r2SCAN+rVV10 predicts that a neutral zinc-on-silicon antisite defect (Zn$_{\mathrm{Si}}$) in SnZn$_{2}$SiN$_{4}$ (#82) (40-atom supercell) (remark: doubtful: the moment doesn't fit the electron count, so bands are partly filled on this k-mesh) has a total magnetization of the cell of 1.819 μ_B and a max. atomic spin moment m$_{s}$ of 0.224 μ_B.

HLE17 gives Hg substituting for Au in Ba2AuInO4 (P4/mmm) (1 in 4) a total magnetization of the cell of 0.999 μ_B and a max. atomic spin moment m$_{s}$ of 0.222 μ_B.

hybrid DFT (HSE06) predicts that an iron substitutional (Fe$_{\mathrm{Ag}}$) in 2H-Ag (1 out of 36) (remark: doubtful) has a total magnetization of the cell of 3.712 μ_B.

optB86b-vdW+U gives a neutral vacancy on the oxygen sublattice (V$_{\mathrm{O}}$) (site 2 of 5) in H$_{4}$MnPO$_{5}$F (#2) (24-atom supercell) a total magnetization of the cell of 10 μ_B and a max. atomic spin moment m$_{s}$ of 4.651 μ_B.

vdW-DF2 predicts that chromium on the yttrium site (Cr$_{\mathrm{Y}}$) in Y$_{2}$C$_{3}$N$_{6}$ (#2) (1 out of 6) has a total magnetization of the cell of 3 μ_B and a max. atomic spin moment m$_{s}$ of 2.786 μ_B.

r2SCAN+D3(BJ)-ATM gives vanadium on the molybdenum site in MoCaSr$_{2}$O$_{6}$ (#14) (1 out of 4) a total magnetization of the cell of 1 μ_B and a max. atomic spin moment m$_{s}$ of 0.237 μ_B.

DFT-PBEsol predicts that a neutral nickel-on-calcium antisite defect (Ni$_{\mathrm{Ca}}$) in Ni$_{2}$Ca (#194) (36-atom supercell) (remark: doubtful) has a total magnetization of the cell of 0.956 μ_B.

r2SCAN+rVV10 predicts that a neutral Mg interstitial in Mg2SeTe (R-3m) (52-atom cell) (remark: doubtful: the moment doesn't fit the electron count, so bands are partly filled on this k-mesh) has a total magnetization of the cell of 1 μ_B and a max. atomic spin moment m$_{s}$ of 0.029 μ_B.

DFT (LDA) gives tellurium on the iodine site (Te$_{\mathrm{I}}$) in AlSeI (#12) (1 out of 12) a total magnetization of the cell of 1 μ_B and a max. atomic spin moment m$_{s}$ of 0.759 μ_B.

DFT-PBEsol gives sulfur on the bromine site (S$_{\mathrm{Br}}$) in SrKBrI$_{2}$ (#63) (25% S doping) a total magnetization of the cell of 1 μ_B and a max. atomic spin moment m$_{s}$ of 0.680 μ_B.

vdW-DF-cx gives cadmium on the chromium site (Cd$_{\mathrm{Cr}}$) in rhombohedral CrCl$_{3}$ (1 out of 8) a total magnetization of the cell of 20 μ_B and a max. atomic spin moment m$_{s}$ of 2.928 μ_B.

DFT (r2SCAN) gives molybdenum on the niobium site (Mo$_{\mathrm{Nb}}$) in NbAlBa$_{2}$O$_{6}$ (#225) (1 out of 4) a total magnetization of the cell of 1 μ_B and a max. atomic spin moment m$_{s}$ of 0.632 μ_B.